Simulation summary

- a-SiO2 functionalized with OH at 4.1 groups/nm², C atom (in C5H5Hf; bonded to H, 2 C and Hf; one of 5 alike) of the adsorbed product of the step O-H* + (O)2Hf(C5H5)(NMe2)* → (O)3Hf(C5H5)* + HNMe2 (earlier: HfCp(NMe2)3 binds at O-H and loses NMe2 as HNMe2, then the grafted group loses NMe2 as HNMe2 to another O-H), coverage 0.69 × 10¹⁴ cm⁻²: r2SCAN ΔSCF on r2SCAN+rVV10 geometries (remark: not checked against measurements; one small patch, and a learned potential made the glass; the surface is metastable, as it has a lower form; the product may have lower forms) shift in carbon 1s binding energy from that of carbon bonded to H, 2 C and Hf in gaseous cyclopentadienyltris(dimethylamido)hafnium 0.70 eV, initial-state part of the C 1s shift (relative to C bonded to H, 2 C and Hf in gaseous HfCp(NMe2)3) 1.10 eV, final-state (screening) part of the C 1s shift (relative to C bonded to H, 2 C and Hf in gaseous HfCp(NMe2)3) -0.40 eV
- gas-phase reaction RhCl3 + HCOOH → Rh(HCOO)Cl2 + HCl: PW6B95-D3(BJ)//ωB97X-D3(BJ) (remark: the same calculation in ωB97M-V missed its lab check on transition metals' reaction enthalpies; a ground state's spin is unsure) Δ_rH(298 K) -16.0 kJ/mol
- orthorhombic Pca2_1 Hf0.5Zr0.5O2 with Ga and Sc on 6.25% and 6.25% of the cation sites and compensating V_O on 3.12% of the O sites, mechanically free, single Hf14Zr14Ga2Sc2O62 SQS, monodomain, long axis as 1, polarization as 3, sign of P taken from the fluorite reference: r2SCAN+rVV10 (remark: not checked against measurements; a more distorted form of the stress-free polar phase is lower) elastic constant C11 316 GPa, elastic constant C22 369 GPa, elastic constant C33 368 GPa, elastic constant C23 126 GPa, elastic constant C13 95 GPa, elastic constant C12 121 GPa
- non-crystalline In–Ga–Zn oxide with [In]:[Ga]:[Zn] = 2:1:1, 18 Ga atoms, defect-free, melt-quenched sample 2: LAK on r2SCAN geometries (remark: such values missed their lab check; a learned potential made the glass) ⁷¹Ga C_Q magnitude averaged over all sites 15.8 MHz, mean absolute value of C_Q (eQV_zz/h) for ⁷¹Ga in the 12 GaO4 units 17.2 MHz, mean absolute value of C_Q (eQV_zz/h) for ⁷¹Ga in the 6 GaO5 units 13.1 MHz
- Si0.5Ge0.5(100)-(2×1), with one F on each dimer atom, etch step F2(g) → F (on a further Si) + F (on its neighbour Ge and a further Si), with the surface's Ge-Si parted (the first reaction of F2 near the Ge-Ge back bond of (*Ge)GeF3; once the site has reacted with 2 F2), 1.22 nm² cell: r2SCAN+rVV10 (remark: one random arrangement of the alloy; the saddle may be that of another motion) zero-point vibrational energy correction to the barrier from the adsorbed state -0.01 eV, zero-point energy correction to the transition-state energy, relative to the separated reactants 0.02 eV
- bare W(110) surface, reaction HfCl4 → HfCl3* + Cl* at a full inhibitor layer of isopropanol (bound by iPrOH → C3H7O* + ½ H2; 4.0 per nm²), less one molecule per cell,, supercell area of 1.48 nm²: r2SCAN+rVV10 (remark: not checked against measurements) energy of the adsorbed products relative to the separated reactants -2.61 eV
- the third intermediate in the aqueous cleavage of the Si-O bond of Si(OH)F2-OSiH3 (a cluster model of SiO2) by water (helped by NH4⁺), 3 further explicit waters, etchant at 1 mol/L, associative path; at this point: adduct: B3LYP-D4/C-PCM Si-O bond distance (bond to the leaving group) 1.913 angstrom
- baddeleyite (ZrO2), F_O, charge 0, spin 1/2, on the O site with 3 Zr at a mean 2.09 Å, about C1 symmetry, nucleus: Zr with 6 O at 2.09 to 2.29 Å and 1 F at 2.22 Å, with the most spin: HSE (remark: hardly checked against measurements for such a metal; much of the isotropic part may be the PAW potential's error; the isotropic part is numerically unsure by about 3 MHz; the orbital term is left out, and may be large; the isotropic part lacks core polarization) ⁹¹Zr hyperfine interaction tensor eigenvalue closest to zero 35.7 MHz, zirconium-91 principal hyperfine coupling (intermediate in magnitude) 62.0 MHz, ⁹¹Zr principal hyperfine coupling constant of largest magnitude 74.8 MHz
- wurtzite Al0.67Sc0.33N with Ca on 8.33% of the cation sites and Hf on 8.33% of the cation sites, stress-free, one quasi-random Al24Sc16Hf4Ca4N48 cell, single domain: DFT-LDA (remark: the same calculation in r2SCAN+rVV10 missed its lab check; uncertain, as one strain is very soft) piezo coefficient d31 -108.7 pm/V, piezo coefficient d15 -1.3 pm/V
- HF* → F* + H* on Si-terminated Mo5Si3(110): rev-vdW-DF2 (remark: this method missed its lab check) forward activation barrier from the adsorbed reactant 0.32 eV, apparent activation energy relative to the gas-phase reactant 0.12 eV
- oxygen vacancy (V_O) in the vicinity of the HfO2/Si(001) interface, 5.2 Å into the amorphous HfO2 from interface 2, the lower (001) face of Si against HfO2, at a site bonded to 3 Hf, Fermi level at the VBM of Si, against O2 molecules: r²SCAN (remark: one site in one model; not checked against measurements) defect formation energy in charge state +1 5.99 eV, defect formation energy in charge state 0 6.94 eV
- Ge(111) with a single hydrogen atom chemisorbed on each first-layer germanium atom, etch step (*Ge)3GeH + H2(g) → (*Ge)2GeH2 + *GeH (H2 breaking the Ge-Ge back bond), in-plane cell area of 1.25 nm²: r2SCAN+rVV10 ZPE(TS) − ZPE(adsorbed reactant) 0.01 eV, ZPE correction to the transition-state energy relative to the separated reactants 0.04 eV, change in zero-point energy upon adsorption, before reaction 0.02 eV, ΔZPE of reaction, from isolated reactants to product 0.14 eV
- w-AlN with 12.5% O on the anion sublattice and 4.17% compensating vacancies on the cation sublattice, Al46N42O6 supercell, cell relaxed to zero stress, no domain walls: r²SCAN (remark: not checked against measurements) e33 1.40 C/m², e31 -0.68 C/m², e15 -0.30 C/m², effective piezoelectric stress coefficient e31,f of a clamped film -1.09 C/m²
- a free-standing (011) film of 8 cation layers cut from polar orthorhombic (Pca21) Hf0.5Zr0.5O2, polar axis c, Hf and Zr in alternate planes, at -1.5% biaxial strain, with 1 × (OH⁻ added on the positive face and H⁺ added on the negative face) per 36 Å² cell: r2SCAN on r2SCAN+rVV10 geometries (remark: not checked against measurements) E_surf (mean of both faces, relative to the equally strained crystal and free H2O at 0 K) 1.15 J m⁻², energy relative to the bulk monoclinic (P21/c) phase without strain and free H2O at 0 K 406.3 meV per cation, bulk energy difference ΔE (equally strained parent crystal minus unstrained monoclinic P21/c) 78.8 meV per cation
- tetragonal LaAg2Si2 [I4/mmm], relaxed using the r2SCAN functional: LAK ballistic conductance per unit area across the (001) plane 0.350 ×10¹⁵ S/m², ballistic conductance per unit area across the (100) plane 0.349 ×10¹⁵ S/m², ballistic conductance per unit area across the (110) plane 0.337 ×10¹⁵ S/m², ballistic conductance per unit area across the (101) plane 0.356 ×10¹⁵ S/m², ballistic conductance per unit area across the (111) plane 0.347 ×10¹⁵ S/m²
- Si(CH3)4 + Si2H6 → SiH(CH3)3 + CH3SiH2SiH3 (gas-phase ligand exchange): r2SCAN-D4//ωB97X-D3(BJ) (remark: not checked against measurements) Δ_rH(298 K) 7.1 kJ/mol
- tetragonal (P42/nmc) HfO2, clamped to the polar phase's (001) plane at 0% biaxial strain, in its own lowest orientation: r2SCAN+rVV10 (remark: this method missed its lab check; functionals disagree widely) mean static dielectric constant at fixed strain 88.1, clamped out-of-plane static dielectric constant with the c axis lying in the film plane 127.6, lowest principal static κ at fixed strain 16.6, intermediate principal value of the clamped static dielectric tensor 120.1, ε_max^S (static, largest principal value) 127.6
- non-crystalline In–Ga–Zn oxide with [In]:[Ga]:[Zn] = 1:2:1, Ga atom (neighbours O at 1.86, 1.87, 1.88 and 1.93 Å; nearest metal Ga at 2.89 Å; 2.59 Å from the defect) at an O vacancy (charge +2; the missing O was bonded to 1 In and 2 Ga; nearest metals Ga at 2.0 Å, In at 2.4 Å, Ga at 2.6 Å, Zn at 2.6 Å and In at 3.2 Å): r²SCAN (remark: such values missed their lab check; a learned potential made the glass; includes a lasting rearrangement of the glass) gallium-71 quadrupolar coupling C_Q 28.9 MHz, asymmetry parameter of the nuclear quadrupole interaction 0.74
- the gas-phase dissociative ionization e⁻ + MoCl3I → MoCl2I⁺ + Cl + 2 e⁻: B2GP-PLYP-D3(BJ)//ωB97X-D3(BJ) (remark: not checked against measurements) thermochemical threshold at 0 K 12.07 eV
- reaction SiF(OSiH3)(g) + e⁻ → Si(OSiH3)⁺(g) + F(g) + 2e⁻: PBE0-D3(BJ)//ωB97X-D3(BJ) (remark: not checked against measurements) thermochemical threshold at 0 K 12.71 eV
- loss of one H atom from adsorbed CH2NCH to the Ni/Si-terminated NiSi(111) surface, leaving CH2NC* and H*: RPBE//rev-vdW-DF2 forward activation barrier from the adsorbed reactant 1.16 eV
- the aqueous equilibrium [Cd(C2H3N3)(H2O)5]²⁺ ⇌ [Cd(C2H2N3)(H2O)5]⁺ + H⁺, ligand, in any protonation state: 1,2,4-triazole: PBE0-D3(BJ)/SMD//B3LYP-D4 with no outer waters and a literature proton hydration energy (remark: the same calculation in ωB97M-V/SMD missed its lab check; the method's mean absolute error on like measurements is 4.1 log units) pK_a at 25 °C 8.0
- zinc-blende InAs, Pd_In: DD-RSH-CAM (remark: this charge state isn't settled) shortest Pd–As separation, defect charge +1 2.42 angstrom, Pd displacement from the ideal lattice site, charge state +1 0.17 angstrom
- bare rutile TiO2(110), reaction Ti* + HfCl4(g) → [1 Hf in Ti's place]* + TiCl4(g) at a top Ti atom (originally bonded to 5 O), 1.15 nm² cell: HSE06-D3(BJ)//r2SCAN+rVV10 (remark: not checked against measurements; sensitive to the slab's thickness) reaction energy ΔE of the surface conversion 0.04 eV
- reaction of gaseous MoBr4 with 8 SiH2Cl2(g) to give solid MoSi2, 4 SiCl4(g), 2 SiBr2(g) and 8 H2(g): CCSD(T) with measured sublimation enthalpies and rev-vdW-DF2's formation energy of the solid Δ_rH(298 K) -2.17 eV
- gas-phase reaction MoCp(allyl)(CO)2 + NH3 → MoCp(NH2)(CO)2 + propene: transition-state theory on ωB97M-V//PBE0-D3(BJ) (remark: not checked against measurements; the barrier from the reactants' complex may be much higher) log10(k′/s⁻¹), with k′ the pseudo-first-order rate constant at 100 Pa co-reactant and 200 °C -11.9, log10(k′/s⁻¹), with k′ the pseudo-first-order rate constant at 100 Pa co-reactant and 300 °C -9.4, log10(k′/s⁻¹), with k′ the pseudo-first-order rate constant at 100 Pa co-reactant and 400 °C -7.6
- gaseous W(CF3)Cl5⁺, doublet, cation of: pentachloro(trifluoromethyl)tungsten: ωB97X-D3(BJ) ZPE correction 0.586 eV
- CH3C(CH2)C(C)CH2 + O → CH2C(C)C(CH2)CH2 + OH reaction with all species adsorbed on Ru(10-15): harmonic transition-state theory on RPBE//rev-vdW-DF2 (remark: the barrier may be too low, as DFT didn't follow the whole path) log10 of the forward rate constant in s⁻¹ at 200 °C, per site at unit coverages -5.6, log10 of the forward rate constant in s⁻¹ at 300 °C, per site at unit coverages -2.4, log10 of the forward rate constant in s⁻¹ at 400 °C, per site at unit coverages -0.2, log10 of the reverse rate coefficient in s⁻¹ per surface site at 300 °C, for unit coverages of the reacting species 1.2
- the gas-phase reaction Al(N(CH3)2)2(CH3) → Al(N(CH3)2)2 + CH3: PBE0-D3(BJ) (remark: not checked against measurements) Δ_rH(298 K) 339.5 kJ/mol, reaction entropy ΔS at T = 298 K and p = 1 bar 149 J/(mol K)
- tetragonal P42/nmc Hf0.5Zr0.5O2 (100) film sandwiched between Mo(110) electrodes under short-circuit conditions, 8 cation planes thick, ordered alloy, clamped to the polar phase's lattice, pseudocubic indices, fourfold axis in the plane along the polar phase's long axis, bcc Mo strained to fit the film, abrupt single-domain model: r2SCAN+rVV10 (remark: not checked against measurements) out-of-plane zero-field polarization of the structure at the film center, relative to cubic fluorite 0.9 μC/cm², electric displacement field at the center of the film 1.0 μC/cm², mid-film ε_⊥ (vs. bulk clamped to the film's in-plane lattice) 0.1 %
- gas-phase reaction Si(NMe2)3(NEt2) → Si(NHEt)(NMe2)3 + C2H4: r2SCAN-D4//PBE0-D3(BJ) (remark: not checked against measurements) ΔH_rxn at 298 K 77.5 kJ/mol
- an adlayer of N(CH3)2 on Si-terminated NbSi2(10-12), 1.53 nm² cell: optB88-vdW//rev-vdW-DF2 (remark: not checked against measurements) mean energy of formation per adspecies at a surface density of 0.7 nm⁻², relative to CH4(g), NH3(g) and H2(g) 0.50 eV, mean energy of formation per adspecies at a surface density of 2.0 nm⁻², relative to CH4(g), NH3(g) and H2(g) 0.53 eV, mean energy of formation per adspecies at a surface density of 3.3 nm⁻², relative to CH4(g), NH3(g) and H2(g) 0.78 eV, mean energy of formation per adspecies at a surface density of 3.9 nm⁻², relative to CH4(g), NH3(g) and H2(g) 0.85 eV